Calculated properties

Crystal & Symmetry & Theory & Remark & Result & experiment \\
\hline
NbWSe2Te2 & P-6m2 & PBE+D3(BJ) & - & elastic constant C11 66.83 GPa; elastic constant C12 74.39 GPa; elastic constant C13 20.93 GPa; elastic constant C33 61.55 GPa; elastic constant C44 22.50 GPa & - \\
InCu3O2 & R-3m & MACE-MPA-0 (machine-learned potential) & - & elastic constant C11 59.34 GPa; elastic constant C12 50.04 GPa; elastic constant C13 29.62 GPa; elastic constant C33 43.09 GPa; elastic constant C44 -4.94 GPa & - \\
LaErO3 & P3m1 & MACE-MPA-0 (machine-learned potential) & - & elastic constant C11 182.2 GPa; elastic constant C12 137.5 GPa; elastic constant C13 77.56 GPa; elastic constant C33 145.2 GPa; elastic constant C44 52.60 GPa & - \\
SrHfBi2Sb4 & P4/mmm & PET-OMat-S (machine-learned potential) & - & elastic constant C11 70.91 GPa; elastic constant C12 50.54 GPa; elastic constant C13 44.31 GPa; elastic constant C33 69.74 GPa; elastic constant C44 12.01 GPa; highest zone-centre vibration of the computed cell 110.3 cm⁻¹ & - \\
CdSnSeTe & R3m & PET-MAD-S 1.6 (machine-learned potential) & - & elastic constant C11 62.33 GPa; elastic constant C12 36.29 GPa; elastic constant C13 20.17 GPa; elastic constant C33 43.25 GPa; elastic constant C44 0.68 GPa & - \\
BaGeO3 & P6_3/mmc & SevenNet-0 (machine-learned potential) & - & elastic constant C11 121.3 GPa; elastic constant C12 51.54 GPa; elastic constant C13 25.04 GPa; elastic constant C33 285.3 GPa; elastic constant C44 -2.82 GPa; highest zone-centre vibration of the computed cell 623.5 cm⁻¹ & - \\
AgPd2AuSn2 & P-3m1 & SevenNet-0 (machine-learned potential) & - & elastic constant C11 96.56 GPa; elastic constant C12 99.88 GPa; elastic constant C13 83.36 GPa; elastic constant C33 140.4 GPa; elastic constant C44 -1.59 GPa & - \\
ordered Cd0.5Hg0.5S0.5Te0.5 & P3m1 & PET-OMAD-S (machine-learned potential) & - & elastic constant C11 62.38 GPa; elastic constant C12 42.51 GPa; elastic constant C13 35.30 GPa; elastic constant C33 75.21 GPa; elastic constant C44 -3.17 GPa & - \\
SbCrO3 & R32 & MACE-MPA-0 (machine-learned potential) & - & elastic constant C11 190.7 GPa; elastic constant C12 162.6 GPa; elastic constant C13 115.0 GPa; elastic constant C33 140.7 GPa; elastic constant C44 16.35 GPa; highest zone-centre vibration of the computed cell 468.4 cm⁻¹ & - \\
LiBiO3 & R-3 & PBE & - & elastic constant C11 154.1 GPa; elastic constant C12 71.45 GPa; elastic constant C13 11.84 GPa; elastic constant C33 69.09 GPa; elastic constant C44 1.17 GPa; highest zone-centre vibration of the computed cell 518.4 cm⁻¹ & - \\
SrInAl2Sb & P3m1 & PET-OMAD-S (machine-learned potential) & - & elastic constant C11 55.24 GPa; elastic constant C12 35.26 GPa; elastic constant C13 31.66 GPa; elastic constant C33 55.34 GPa; elastic constant C44 -37.12 GPa & - \\
KAlGeO4 & P6_3 & MACE-MPA-0 (machine-learned potential) & - & elastic constant C11 89.53 GPa; elastic constant C12 28.19 GPa; elastic constant C13 25.81 GPa; elastic constant C33 159.8 GPa; elastic constant C44 -391.7 GPa; highest zone-centre vibration of the computed cell 967.6 cm⁻¹ & - \\
Cs3OCl & P63/mmc & PBE & - & elastic constant C11 18.29 GPa; elastic constant C12 6.44 GPa; elastic constant C13 3.22 GPa; elastic constant C33 25.65 GPa; elastic constant C44 -3.27 GPa; highest zone-centre vibration of the computed cell 312.7 cm⁻¹ & - \\
Nb3MoO6 & R3 & PET-OMat-S (machine-learned potential) & - & elastic constant C11 195.8 GPa; elastic constant C12 220.7 GPa; elastic constant C13 201.7 GPa; elastic constant C33 292.9 GPa; elastic constant C44 125.8 GPa; highest zone-centre vibration of the computed cell 570.8 cm⁻¹ & - \\
IrPtO4 & P-42_1m & MACE-MPA-0 (machine-learned potential) & - & elastic constant C11 201.2 GPa; elastic constant C12 232.8 GPa; elastic constant C13 155.5 GPa; elastic constant C33 452.6 GPa; elastic constant C44 77.62 GPa & - \\
La2LuScO6 & P3m1 & PBE & doubtful: the cell is unstable against strain in DFT & elastic constant C11 189.5 GPa; elastic constant C12 138.3 GPa; elastic constant C13 69.86 GPa; elastic constant C33 125.6 GPa; elastic constant C44 54.47 GPa & - \\
Nb & Im-3m & MACE-MPA-0 (machine-learned potential) & - & elastic constant C11 233.4 GPa; elastic constant C12 120.2 GPa; elastic constant C44 -16.71 GPa & C11 247.4 GPa (bcc, single crystal, ultrasonic), C12 134.7 GPa (bcc, single crystal), C44 28.73 GPa (bcc, single crystal, 300 K, adiabatic) \\
MnFeNi & I4mm & PBE & not the ground state & elastic constant C11 394.0 GPa; elastic constant C12 56.51 GPa; elastic constant C13 138.7 GPa; elastic constant C33 296.6 GPa; elastic constant C44 89.88 GPa & - \\
Zr3Au4Pb2 & P-62m & SevenNet-l3i5 (machine-learned potential) & - & elastic constant C11 -120.5 GPa; elastic constant C12 334.2 GPa; elastic constant C13 82.17 GPa; elastic constant C33 90.83 GPa; elastic constant C44 24.45 GPa; highest zone-centre vibration of the computed cell 142.9 cm⁻¹ & - \\
PbSiAs2 & R3m & PET-OMat-S+D3(BJ) (machine-learned potential) & - & elastic constant C11 63.30 GPa; elastic constant C12 15.33 GPa; elastic constant C13 4.45 GPa; elastic constant C33 41.56 GPa; elastic constant C44 -6.78 GPa & - \\
W5Au3 & Im-3m & PBE & doubtful: the cell is unstable against strain in DFT & elastic constant C11 178.9 GPa; elastic constant C12 285.8 GPa; elastic constant C44 161.6 GPa & - \\
Pb2SSe & P3m1 & MACE-MPA-0 (machine-learned potential) & - & elastic constant C11 41.02 GPa; elastic constant C12 44.54 GPa; elastic constant C13 6.77 GPa; elastic constant C33 64.13 GPa; elastic constant C44 9.53 GPa & - \\
SnMoS4 & P-6m2 & LDA & - & elastic constant C11 200.2 GPa; elastic constant C12 61.49 GPa; elastic constant C13 15.37 GPa; elastic constant C33 60.94 GPa; elastic constant C44 -26.45 GPa & - \\
beta-Sn3N4 & P63/m & PET-OMAD-S (machine-learned potential) & - & elastic constant C11 152.2 GPa; elastic constant C12 108.5 GPa; elastic constant C13 68.74 GPa; elastic constant C33 238.2 GPa; elastic constant C44 -14.93 GPa & - \\
TlMgCl3 & P6_3/mmc & PET-OMAD-S (machine-learned potential) & - & elastic constant C11 40.14 GPa; elastic constant C12 16.22 GPa; elastic constant C13 7.31 GPa; elastic constant C33 55.44 GPa; elastic constant C44 -6.03 GPa; highest zone-centre vibration of the computed cell 389.3 cm⁻¹ & - \\